According to hybrid DFT (HSE06), NbB4 (space group Immm, no. 71) has a ΔH_f of -0.10 eV/atom.
According to hybrid DFT (HSE06), MoCu3 (space group Pmm2, no. 25) (remark: doubtful: it includes the strain energy of another functional's geometry) has a ΔH_f of 0.37 eV/atom.
At the DFT-PBEsol level, HfB (space group Cmcm, no. 63) shows a ΔH_f of -0.78 eV/atom. Measurements on HfB (phase not stated) find a formation enthalpy of -47 kcal/mol (298 K).
At the r2SCAN+D3(BJ) level, CsK3H4O4 (space group P1, no. 1) (remark: doubtful: it includes the strain energy of another functional's geometry) shows a ΔH_f of -1.46 eV/atom.
At the r2SCAN+rVV10 level, FeInF6 (space group R-3) (remark: not the ground state) shows a ΔH_f of -2.73 eV/atom.
According to DFT (LDA), MgHgBeS3 (space group Imm2, no. 44) (remark: doubtful: it includes the strain energy of another functional's geometry) has a ΔH_f of -0.90 eV/atom.
At the hybrid DFT (HSE06) level, Ba2Zn3Ga (space group Pmm2) shows a ΔH_f of -0.24 eV/atom.
According to PET-OMat-S (machine-learned potential), La2Ni (space group I4/mcm, no. 140) has a ΔH_f of -0.18 eV/atom.
According to PET-MAD-S 1.6 (machine-learned potential), TaVPd2 (space group P4mm, no. 99) has a ΔH_f of -0.28 eV/atom.
According to PET-OMat-S (machine-learned potential), CaPtIn5 (space group P4/mmm) has a ΔH_f of -0.40 eV/atom.
According to r2SCAN+SOC, Sc2GeTe (space group P63/mmc, no. 194) has a ΔH_f of -1.22 eV/atom.
According to PET-OMAD-S (machine-learned potential), GaBNP (space group P3m1, no. 156) has a ΔH_f of -0.17 eV/atom.
At the r2SCAN+D3(BJ) level, VPtS3Se (space group P3m1) shows a ΔH_f of -0.72 eV/atom.
According to DFT (r2SCAN), Ba2SrS3 (space group P-3m1) has a ΔH_f of -2.45 eV/atom.
At the r2SCAN+D3(BJ) level, TiSnPtSe6 (space group P3m1, no. 156) shows a ΔH_f of -0.71 eV/atom.
At the PET-OMAD-S (machine-learned potential) level, Hg6S3SeTe2 (space group P3m1, no. 156) shows a ΔH_f of -0.14 eV/atom.